With r2SCAN meta-GGA, we obtain for Pd₃Si₄ (C2/m, No. 12) (ε_biax = +1% in the (100) plane) a density of states within about 0.2 eV of the Fermi energy of 0.320 states/eV per atom, a total energy per atom referenced to zero strain of 2.370 meV/atom and an average of the two in-plane principal stresses (tension taken as positive) of 2.376 GPa.

With DFT-LDA, we obtain for CoSnAl2 (Cmcm) (on the lattice of CoGaAl2) a density of states within about 0.2 eV of the Fermi energy of 0.426 states/eV per atom.

With r2SCAN meta-GGA, we obtain for BaAgCl6 (R-3m) a density of states within about 0.2 eV of the Fermi energy of 0.334 states/eV per atom.

Calculations on Ti3PtAu2 (P4/mmm) (on the lattice of Sc3PtAu2) with r2SCAN meta-GGA yield a density of states within about 0.2 eV of the Fermi energy of 1.679 states/eV per atom.

With DFT (PBEsol), we obtain for L12 zirconium trialuminide a density of states within about 0.2 eV of the Fermi energy of 0.460 states/eV per atom, a polycrystalline shear modulus in the Voigt-Reuss-Hill approximation of 71.21 GPa, a Hill Young's modulus EH of 175.5 GPa, a second-order elastic constant C11 of 189.3 GPa, a second-order elastic constant C12 of 69.28 GPa and a second-order elastic constant C44 of 79.85 GPa. As measured, ZrAl3 (phase not stated) has a Young's modulus of 196 GPa (phase of the measured sample not explicitly stated).

Calculations on Ca₂N₂Cl (C2/c, No. 15) with HSE06 hybrid DFT yield a density of states within about 0.2 eV of the Fermi energy of 0.126 states/eV per atom.

With DFT (PBEsol), we obtain for MnFe₂PtNi₂ (Pmmm, No. 47) (remark: doubtful) a density of states within about 0.2 eV of the Fermi energy of 0.997 states/eV per atom and a near-EF spin polarization of -14.80 %.

Calculations on CoNi₂Li (P4/mmm, No. 123) with PBEsol+SOC yield a density of states within about 0.2 eV of the Fermi energy of 0.796 states/eV per atom, a highest spin moment of any atom of 1.579 μB and a maximum absolute local orbital moment of 0.072 μB.

Calculations on plumbic oxide (PbO₂) (I4₁/amd, No. 141) with TM yield a density of states within about 0.2 eV of the Fermi energy of 0.496 states/eV per atom.

Calculations on Hf2MoS6 (R-3) (at 2 GPa) with r2SCAN+D3(BJ) (remark: doubtful) yield a density of states within about 0.2 eV of the Fermi energy of 0.330 states/eV per atom.

With LDA (VWN), we obtain for WIrO4 (Cmmm) a density of states within about 0.2 eV of the Fermi energy of 0.282 states/eV per atom.

Calculations on MnFe₃PtNi (Pmm2, No. 25) with DFT-LDA (remark: doubtful) yield a density of states within about 0.2 eV of the Fermi energy of 1.224 states/eV per atom, a near-EF spin polarization of -13.08 %, a highest spin moment of any atom of 2.305 μB, a magnetocrystalline anisotropy energy (positive for an easy axis) of 0.209 meV/atom, an E_MCA/V (easy axis positive) of 3.030 MJ/m³ and a μ_orb of the most magnetic element of 0.051 μB.

With r2SCAN meta-GGA, we obtain for MgCdCo₂Ni₂In₂ (P4̄m2, No. 115) (external pressure of 6 GPa) a density of states within about 0.2 eV of the Fermi energy of 0.487 states/eV per atom, a near-EF spin polarization of -22.98 % and a highest spin moment of any atom of 1.442 μB.

With r2SCAN meta-GGA, we obtain for HfMoN2 (P-6m2) (-2.25% biaxial strain in the (10-10) plane) a density of states within about 0.2 eV of the Fermi energy of 0.363 states/eV per atom, a total energy per atom referenced to zero strain of 14.58 meV/atom and an average of the two in-plane principal stresses (tension taken as positive) of -9.225 GPa.

Calculations on FePd₅ (Cmmm, No. 65) with r2SCAN+rVV10 yield a density of states within about 0.2 eV of the Fermi energy of 0.699 states/eV per atom, a near-EF spin polarization of -52.20 % and a highest spin moment of any atom of 3.519 μB.

Calculations on ZrIr₆Al (P4/mmm, No. 123) (uniaxial strain ε = +1% along [001]) with BLYP yield a density of states within about 0.2 eV of the Fermi energy of 0.877 states/eV per atom.

With HISS, we obtain for MoCu (Pm3̄m, No. 221) a density of states within about 0.2 eV of the Fermi energy of 0.756 states/eV per atom and a ⟨vF⟩ of 5.745 10⁵ m/s.

With mBEEF, we obtain for MnCoZn2 (I4/mmm) (at 9 GPa) a density of states within about 0.2 eV of the Fermi energy of 0.268 states/eV per atom, a ⟨vF⟩ of 7.026 10⁵ m/s, a near-EF spin polarization of -13.45 % and a highest spin moment of any atom of 3.542 μB.

Calculations on NiAs-type vanadium(II) sulfide with r2SCAN meta-GGA yield a density of states within about 0.2 eV of the Fermi energy of 0.757 states/eV per atom and a ⟨vF⟩ of 3.579 10⁵ m/s.

With DFT-LDA, we obtain for Sr₂HfNiO₆ (P4/mmm, No. 123) (-2.25% equibiaxial strain in (110), other strain components zero) (remark: doubtful: the average over energy may be far from the value at the Fermi level itself, and can even change the other way) a density of states within about 0.2 eV of the Fermi energy of 0.977 states/eV per atom.

With rev-vdW-DF2, we obtain for InNbS₃ (P2₁/m, No. 11) (ε_biax = -1% in the (100) plane) a density of states within about 0.2 eV of the Fermi energy of 0.199 states/eV per atom, a total energy per atom referenced to zero strain of 1.703 meV/atom and an average of the two in-plane principal stresses (tension taken as positive) of -1.257 GPa.

Calculations on Fe₇Al (I4/mmm, No. 139) (ε_biax = +3.6% in the (001) plane) with DFT (PBEsol) yield a density of states within about 0.2 eV of the Fermi energy of 1.024 states/eV per atom, a near-EF spin polarization of -3.24 %, a highest spin moment of any atom of 2.263 μB, a magnetocrystalline anisotropy energy (positive for an easy axis) of -0.054 meV/atom, an E_MCA/V (easy axis positive) of -0.761 MJ/m³ and a μ_orb of the most magnetic element of 0.051 μB.

Calculations on CaRhF6 (R-3) with optB86b-vdW yield a density of states within about 0.2 eV of the Fermi energy of 0.915 states/eV per atom, a near-EF spin polarization of -97.79 % and a highest spin moment of any atom of 0.672 μB.

With vdW-DF-cx, we obtain for Ta4Nb3 (P6/mmm) (on the lattice of Ta4V3) a density of states within about 0.2 eV of the Fermi energy of 0.813 states/eV per atom.

Calculations on Mo₂Co (I4/mcm, No. 140) with HSE06 hybrid DFT yield a density of states within about 0.2 eV of the Fermi energy of 0.754 states/eV per atom.

Calculations on Mo₂Al₃ (I4/mmm, No. 139) with rMS-RPBEl (remark: doubtful) yield a density of states within about 0.2 eV of the Fermi energy of 0.497 states/eV per atom.

Calculations on PtTa₂Te₆ (C2/m, No. 12) (external pressure of 0.5 GPa) with r2SCAN+D3(BJ) yield a density of states within about 0.2 eV of the Fermi energy of 0.423 states/eV per atom.

With rVV10, we obtain for TiPt₂S₂Se₄ (P3m1, No. 156) (external pressure of 1.5 GPa) a density of states within about 0.2 eV of the Fermi energy of 0.329 states/eV per atom.

With HSEsol+SOC, we obtain for NbIr₂Co (Ama2, No. 40) a density of states within about 0.2 eV of the Fermi energy of 0.365 states/eV per atom.

With TM, we obtain for Ti₃Cu₂In₃ (P6̄2m, No. 189) a density of states within about 0.2 eV of the Fermi energy of 0.728 states/eV per atom, a near-EF spin polarization of -39.28 % and a highest spin moment of any atom of 0.175 μB.

Calculations on C11b niobium disilicide (I4/mmm, No. 139) ([100], [001] shear strain component = +2.25%) with HSE03 yield a density of states within about 0.2 eV of the Fermi energy of 0.258 states/eV per atom and a ⟨vF⟩ of 8.091 10⁵ m/s.

Calculations on V₂MoNi (P4/mmm, No. 123) (external pressure of 1.5 GPa) with HSE12s yield a density of states within about 0.2 eV of the Fermi energy of 0.841 states/eV per atom.